DFT results

| compound | case | method | remark | result |
|---|---|---|---|---|
| SiO2(101) (α-cristobalite, 4.9 single silanols/nm²) | band of the Si-O stretch of OH bonded to Si (mixed with the bend of OH bonded to Si; motion of the slab's own bonds; 6 modes per cell) at the reacting site before the step O-H* + SiMe3(NEt2) → O-SiMe2(NEt2)* + CH4, 1.6 nm² surface cell | rev-vdW-DF2 | - | mean length of the stretching bonds 1.645 Å |
| bare monoclinic HfO2 (-111) slab | band of the Hf-O stretch of O bonded to Hf and Mo (mixed with the Mo-Cl stretch of Cl bonded to Mo; one mode per cell) at the reacting site after the step MoCl5 → MoCl4* + Cl*, 1.3 nm² surface cell | r²SCAN+rVV10 | the product may have lower forms | mean length of the stretching bonds 2.212 Å; Cartesian force constant between the bond's two atoms (along the bond) 2.5 eV/Å²; share of the named motion in the band 70 % |
| (10-10) surface of β-Si3N4 bearing 4.5 NH2 and 4.5 NH per square nanometer | band of the free N-H stretch of hydrogen-bonded NH2 bonded to Hf and Si (one mode per cell) at the reacting site after the step N-H* + Hf(NMe2)4 → N-Hf(NMe2)3* + HNMe2, 1.3 nm² surface cell | r²SCAN+rVV10 | the product may have lower forms | mean length of the stretching bonds 1.019 Å; Cartesian force constant between the bond's two atoms (along the bond) 39.2 eV/Å² |
| otherwise H-covered Si(110) | band of the Si-H stretch of SiH3 bonded to Si (the higher in wavenumber of 2 such; one mode per cell) at the reacting site after the step SiH3CH3(g) → SiH3* + CH3* (at two bonded surface atoms (bare Si and bare Si)), 1.3 nm² cell | rev-vdW-DF2 | the product may have lower forms | mean length of the stretching bonds 1.491 Å |
| bare (0001)-oriented Ru | band of the symmetric Ru-Al stretch of Al bonded to C, O and three Ru (mixed with the skeletal bend at Al bonded to C, O and three Ru; motion of the slab's own bonds; one mode per cell) at the reacting site after the step AlMe2(OiPr) → AlMe(OiPr)* + Me*, 1.0 nm² surface cell | DFT-PBEsol | the product may have lower forms | mean length of the stretching bonds 2.572 Å |